Simulation summary

DFT (r2SCAN) gives SrCuSi (strontium copper silicide) (space group P4/nmm) (keeping the SrIrSi lattice) a basal-plane resistivity due to electron-phonon scattering at 300 K of 31.80 μΩ cm, a phonon resistivity ρ_ph parallel to c at T = 300 K of 77.36 μΩ cm, an electron-phonon coupling strength λ of 0.410 and an average distance an electron travels between collisions at 300 K of 5.609 nm.